DFT (r2SCAN) run on Y3Mg3Cu2Au (space group P-62m) finished: volume-normalised absorption cross-section of a small spherical particle in water over 400–700 nm = 24 μm²/μm³, volume-normalised absorption cross-section of a small spherical particle in water over 700–1350 nm = 5.7 μm²/μm³
DFT (r2SCAN) run on Cu1 Pd1 (space group R3̄m, #166) finished: volume-normalised absorption cross-section of a small spherical particle in water over 400–700 nm = 19 μm²/μm³, volume-normalised absorption cross-section of a small spherical particle in water over 700–1350 nm = 4.3 μm²/μm³
DFT (r2SCAN) run on Ca3 Pd4 Si4 (space group Immm, #71) finished: volume-normalised absorption cross-section of a small spherical particle in water over 400–700 nm = 30 μm²/μm³, volume-normalised absorption cross-section of a small spherical particle in water over 700–1350 nm = 8.2 μm²/μm³
DFT (r2SCAN) run on Au1 Cu4 (space group I4/m, #87) finished: volume-normalised absorption cross-section of a small spherical particle in water over 400–700 nm = 28 μm²/μm³, volume-normalised absorption cross-section of a small spherical particle in water over 700–1350 nm = 1.7 μm²/μm³